Calculated properties

crystal	symmetry	method	direction-averaged optical dielectric constant	zero-frequency electronic refractive index (directional average)
AlGa₃P₃As	Cm, no. 8	r2SCAN	9.214	3.035
Ag₃NbTe₃S	R3m, no. 160	PBEsol	7.554	2.748